Calculated properties

- tetragonal Ru2 Ta1 Zr1 (No. 123): HSEsol largest atomic magnetic moment 0.19 μ_B, saturation magnetization 0.04 T
- trigonal Ge5 Na3 O14 Sb1 (No. 150), (112̄1) surface plane: DFT-r2SCAN (remark: may be polar) γ_surf 1.20 J m-2
- Cu2MoTe4 (I-42m): DFT-r2SCAN modulus of rigidity 13 GPa, E 33 GPa
- hexagonal K1 N12 Si6 Ta3 (No. 189): DFT-r2SCAN magnetization M 0.00 μB/atom
- orthorhombic K1 Si7 Y6 (No. 63): DFT-r2SCAN ΔE_f -0.77 eV atom⁻¹
- monoclinic Ge1 Mg38 O40 (No. 10): DFT-HSE06 calculated band gap E_g 6.09 eV
- tetragonal As1 Mo1 O5 (No. 85): r2SCAN+U V/N 12.3 A^3/atom
- trigonal Fe3 Si6 Y2 (No. 164): DFT-r2SCAN modulus of rigidity 63 GPa, E 162 GPa
- DyPaO4 (I41/a): DFT-r2SCAN modulus of rigidity 93 GPa, E 242 GPa
- Ta2Nb3Te4 (C2/m): DFT-r2SCAN largest atomic magnetic moment 0.30 μ_B, saturation magnetization 0.00 T, modulus of the electron spin polarization P(E_F) 0.00 %, magnetic energy difference ΔE = E_other − E_FM (lowest-energy other order) -7 meV per magnetic atom
- hexagonal B9 Ru14 (No. 194): DFT-r2SCAN modulus of rigidity 165 GPa, E 421 GPa
- trigonal Ge1 In4 Te4 (No. 164): r2SCAN+rVV10 D_calc 5.62 g cm⁻³, energy relative to the most stable decomposition products 17 meV atom⁻¹, cohesive energy 3.11 eV atom⁻¹, Fermi-level density of states 0.01 per eV per atom
- Cs5RbPtTe2 (Amm2), (120) surface: r2SCAN+rVV10 γ_surf 0.30 J m-2
- trigonal Bi3 Cl7 S1 (No. 156): r2SCAN+D4 modulus of rigidity 7 GPa, E 19 GPa
- Na2BaCuGaSi3 (Pmn21): DFT-r2SCAN modulus of rigidity 19 GPa, E 50 GPa
- Sc2SeS (R3m): DFT-r2SCAN V/N 19.0 A^3/atom